Computed values

lithium barium copper oxide (LiBa$_{2}$CuO$_{4}$) in #123 by r²SCAN → hole eff. mass (directional harmonic avg.) 1.125 m_e
potassium zirconium titanium oxide (K$_{2}$ZrTiO$_{6}$) in #8, +1.6% uniaxial strain along [100] by HSE06 (remark: doubtful) → hole eff. mass (directional harmonic avg.) 4.744 m_e
Ag2MnSiSe4 in I-4, on the lattice of Na2MnSiSe4 by r²SCAN → hole eff. mass (directional harmonic avg.) 0.653 m_e, largest local magnetic moment (spin contribution) 4.419 Bohr magnetons
Pb$_{3}$In$_{2}$O$_{5}$Se in #123, on the lattice of Ba3In2O5Se by r²SCAN → hole eff. mass (directional harmonic avg.) 0.458 m_e
AlB2N3 in C2/m by vdW-DF (remark: doubtful) → hole eff. mass (directional harmonic avg.) 1.144 m_e
BaGa2Se4 in Cccm, +2.25% biaxial strain in the (010) plane by LDA → hole eff. mass (directional harmonic avg.) 0.547 m_e
ordered AlAs$_{0.25}$Sb$_{0.75}$ in #160 by BLYP → hole eff. mass (directional harmonic avg.) 0.146 m_e
RbScSSe in #160 by r²SCAN → hole eff. mass (directional harmonic avg.) 0.479 m_e, G$_{VRH}$ 29.88 GPa, E$_{VRH}$ 74.20 GPa, elastic constant C$_{11}$ 90.07 GPa, elastic constant C$_{12}$ 26.06 GPa
Zn5CdB2P2O14 in P1 by PBEsol → hole eff. mass (directional harmonic avg.) 1.903 m_e
InAl4BAs6 in Cm by LDA (remark: doubtful: the gap is so narrow that the bands may be inverted) → hole eff. mass (directional harmonic avg.) 0.158 m_e
Hf$_{3}$Br$_{2}$Cl$_{4}$ in #156, -2.25% biaxial strain in the (0001) plane by r2SCAN+D3(BJ) → hole eff. mass (directional harmonic avg.) 0.556 m_e, mean biaxial stress (tension positive) -4.492 GPa
barium bismuth oxide (Ba$_{2}$Bi$_{2}$O$_{7}$) in #12, -2.4% biaxial strain in the (010) plane by r²SCAN (remark: doubtful) → hole eff. mass (directional harmonic avg.) 2.047 m_e
NaFeAlH6 in P312, +1.5% biaxial strain in the (0001) plane, other dimensions held by r²SCAN (remark: doubtful) → hole eff. mass (directional harmonic avg.) 6.587 m_e
ordered Hg$_{0.5}$Zn$_{0.5}$O in #166, -0.8% biaxial strain in the (10-10) plane by PBEsol (remark: doubtful: a label or description may not fit the structure that was computed) → hole eff. mass (directional harmonic avg.) 1.169 m_e, elastic strain energy 1.510 meV atom⁻¹, mean biaxial stress (tension positive) -1.593 GPa
hexagonal beryllium nitride, +1.5% biaxial strain in the (0001) plane by rSCAN → hole eff. mass (directional harmonic avg.) 0.785 m_e, elastic strain energy 5.258 meV atom⁻¹, mean biaxial stress (tension positive) 8.445 GPa
lithium lanthanum iron oxide (LiLa$_{2}$FeO$_{6}$) in #148, -1.5% uniaxial strain along [0001] by LDA+U (remark: not the ground state) → hole eff. mass (directional harmonic avg.) 1.225 m_e, largest local magnetic moment (spin contribution) 2.514 Bohr magnetons, elastic strain energy 1.750 meV atom⁻¹, tension-positive uniaxial stress -3.531 GPa
MgTe in F-43m by GLLB-SC → hole eff. mass (directional harmonic avg.) 0.499 m_e
MgBeCd4S6 in Cm by PBEsol → hole eff. mass (directional harmonic avg.) 0.478 m_e
monoclinic benzene (C$_{6}$H$_{6}$), at 0.5 GPa by rVV10 (remark: doubtful) → hole eff. mass (directional harmonic avg.) 2.331 m_e
lithium zirconium iridium silicide (LiZrIrSi) in #216 by SCAN+rVV10 → hole eff. mass (directional harmonic avg.) 0.625 m_e
PoPBr in P3m1 by r2SCAN+rVV10 → hole eff. mass (directional harmonic avg.) 0.173 m_e
Li$_{2}$TlAsS$_{4}$ in #121 by r²SCAN (remark: doubtful) → hole eff. mass (directional harmonic avg.) 0.742 m_e
C$_{12}$H$_{16}$ZnN$_{2}$S$_{8}$ in #12 by rVV10 (remark: doubtful) → hole eff. mass (directional harmonic avg.) 1.930 m_e
lithium ytterbium telluride (LiYbTe$_{2}$) in #227 by r²SCAN → hole eff. mass (directional harmonic avg.) 0.383 m_e, relative energy E$_{rel}$ (reference: R-3m ordering) 0.161 meV atom⁻¹
alpha-vanadium pentoxide in #59 by r2SCAN+D3(BJ) (remark: doubtful) → hole eff. mass (directional harmonic avg.) 2.497 m_e
C$_{5}$H$_{8}$F$_{4}$N$_{2}$O in #15, +0.75% biaxial strain in the (001) plane by rVV10 (remark: doubtful) → hole eff. mass (directional harmonic avg.) 9.248 m_e
C$_{2}$H$_{6}$Zn in #14, at 2 GPa by r2SCAN+rVV10 (remark: doubtful) → hole eff. mass (directional harmonic avg.) 1.743 m_e
AlB$_{4}$N$_{5}$ in #44 by GFN1-xTB (tight binding) (remark: doubtful) → hole eff. mass (directional harmonic avg.) 1.630 m_e
chalcopyrite-type zinc silicon phosphide, -1.6% biaxial strain in the (110) plane by PBEsol → hole eff. mass (directional harmonic avg.) 0.267 m_e, elastic strain energy 5.965 meV atom⁻¹, mean biaxial stress (tension positive) -3.232 GPa; vs expt.: unstrained ZnSiP2 (I-42d): hole mass = 0.4 m_e (300 K, Hall effect)
PbCdSe2 in I-42d by PBEsol → hole eff. mass (directional harmonic avg.) 0.813 m_e
magnesium lead sulfide (MgPb$_{3}$S$_{4}$) in #12, +1% biaxial strain in the (001) plane by rSCAN → hole eff. mass (directional harmonic avg.) 0.252 m_e
AsSeBr in #156 by rev-vdW-DF2 → hole eff. mass (directional harmonic avg.) 0.673 m_e, G$_{VRH}$ 16.99 GPa, E$_{VRH}$ 42.64 GPa, elastic constant C$_{11}$ 80.16 GPa, elastic constant C$_{12}$ 23.28 GPa